crystal  system  theory  net spin on the atom (in its Voronoi cell) [electrons]  net s spin on the atom (in its PAW sphere) [electrons]  net p spin on the atom (in its PAW sphere) [electrons]  net d spin on the atom (in its PAW sphere) [electrons]
c-silicon  oxygen interstitial adjacent to an indium substitutional, charge 0, spin 1/2, about Cs symmetry, nucleus: Si with 4 Si at 2.35 to 2.37 Å, 3.73 Å from the atom with the most spin, mean of 2 alike  HSE06 hybrid DFT  0.031  0.002  0.013  0.001